r2SCAN+rVV10 with independent particles and HSE06's gap predicts that ZrSeS2 in #11 (gap: HSE06, wavelength: 589, thickness: 500) has a high-frequency dielectric constant ε∞ in the independent-particle approximation of 8.09.